Calculated properties

tetragonal (P42/nmc) Hf0.5Zr0.5O2 with In on 3.12% of the cation sites and Ta on 3.12% of the cation sites, stress-free, one quasi-random Hf15Zr15InTaO64 cell by r2SCAN+rVV10 => effective coordination number of Ta 5.0, average bond length lav of Ta 1.969 angstrom, effective coordination number of O 3.2, average bond length lav of O 2.137 angstrom
Al+Ta co-substituted Hf0.5Zr0.5O2 with the tetragonal P42/nmc structure (cation-site fractions: 12.5% Al, 12.5% Ta), zero stress, one Hf12Zr12Al4Ta4O64 special quasirandom structure (SQS) by r2SCAN+rVV10 (remark: the tetragonal cell is distorted, and is tetragonal only on average) => effective coordination number of Ta 5.9, average bond length lav of Ta 2.011 angstrom, effective coordination number of O 2.9, average bond length lav of O 2.063 angstrom
In+Ta co-substituted Hf0.5Zr0.5O2 with the tetragonal P42/nmc structure (cation-site fractions: 12.5% In, 12.5% Ta), zero stress, one Hf12Zr12In4Ta4O64 special quasirandom structure (SQS) by r2SCAN+rVV10 => effective coordination number of Ta 5.6, average bond length lav of Ta 1.996 angstrom, effective coordination number of O 3.1, average bond length lav of O 2.114 angstrom
Hf0.5Zr0.5O2 + 3.12 at.% Lu + 3.12 at.% Ta (cation basis), orthorhombic Pbca, antipolar, zero stress, one Hf15Zr15LuTaO64 special quasirandom structure (SQS) by r2SCAN+rVV10 => effective coordination number of Ta 6.7, average bond length lav of Ta 2.051 angstrom, effective coordination number of O 3.4, average bond length lav of O 2.137 angstrom
nonpolar Pbcn phase of HfO2 with 3.12% cation-site Ta and 1.56% anion-site N substitution, zero stress, one Hf31TaO63N special quasirandom structure (SQS) by r2SCAN+rVV10 => effective coordination number of Ta 5.4, average bond length lav of Ta 1.994 angstrom, effective coordination number of Hf 5.8, average bond length lav of Hf 2.082 angstrom, effective coordination number of O 2.9, average bond length lav of O 2.080 angstrom
polar orthorhombic (Pca21) Hf0.5Zr0.5O2 with Y on 6.25% of the cation sites and Ta on 6.25% of the cation sites, stress-free, one quasi-random Hf14Zr14Y2Ta2O64 cell by r2SCAN+rVV10 => effective coordination number of Ta 6.6, average bond length lav of Ta 2.046 angstrom, effective coordination number of O 3.4, average bond length lav of O 2.135 angstrom
Sc+Ta co-substituted Hf0.5Zr0.5O2 with the tetragonal P42/nmc structure (cation-site fractions: 3.12% Sc, 3.12% Ta), zero stress, one Hf15Zr15ScTaO64 special quasirandom structure (SQS) by r2SCAN+rVV10 => effective coordination number of Ta 4.6, average bond length lav of Ta 1.953 angstrom, effective coordination number of O 3.3, average bond length lav of O 2.139 angstrom
Lu/Ta co-doped orthorhombic Pbcn Hf0.5Zr0.5O2 with 12.5% Lu and 12.5% Ta on the cation sites, zero stress, one Hf12Zr12Lu4Ta4O64 special quasirandom structure (SQS) by r2SCAN+rVV10 => effective coordination number of Ta 5.7, average bond length lav of Ta 1.982 angstrom, effective coordination number of O 2.8, average bond length lav of O 2.078 angstrom
perovskite KTaO3, (001) film at +3% biaxial strain, space group Amm2 by r2SCAN+rVV10 (remark: not checked against measurements) => effective coordination number of Ta 5.3, maximum Ta displacement from the ideal position 0.19 angstrom, maximum O displacement from the ideal position 0.03 angstrom
monoclinic P21/c Hf0.5Zr0.5O2 co-doped with Y (12.5%) and Ta (12.5%) on the cation sublattice, zero stress, one Hf12Zr12Y4Ta4O64 special quasirandom structure (SQS) by r2SCAN+rVV10 => effective coordination number of Ta 6.5, average bond length lav of Ta 2.043 angstrom, effective coordination number of O 3.3, average bond length lav of O 2.131 angstrom
nonpolar Pbcn phase of Hf0.5Zr0.5O2 with 3.12% cation-site Ta and 1.56% anion-site N substitution, zero stress, one Zr16Hf15TaO63N special quasirandom structure (SQS) by r2SCAN+rVV10 => effective coordination number of Ta 5.4, average bond length lav of Ta 1.996 angstrom, effective coordination number of Hf 5.8, average bond length lav of Hf 2.082 angstrom, effective coordination number of Zr 5.8, average bond length lav of Zr 2.096 angstrom